DFT results

According to rev-vdW-DF2, a nanosheet of monoclinic MnRhCl6 (C2) (2 layers) has a largest single-site spin moment (m_max) of 3.650 μ_B. At the rMS-RPBEl level, the (110) facet of cubic TaRhCuGa (F-43m) (10.8 Å film) shows a work function of 4.53 eV.